Simulation summary

r2SCAN+rVV10 run on C diffusion along the coincidence interface of Rh(111) with two sheets of graphene, matched at 13:16 surface cells, rotated by 13.9°, graphene strained by -1.6% and -1.6% (remark: the same calculation in r2SCAN missed its lab check; an idealized interface) finished: energy barrier for interstitial carbon migration parallel to [-101] = 0.81 eV, energy barrier for interstitial carbon migration parallel to [1-21] = 0.81 eV
GGA-PBEsol run on migration of C atoms through the bulk molybdenum lattice (remark: the same calculation in r2SCAN missed its lab check) finished: hopping barrier of interstitial C = 1.33 eV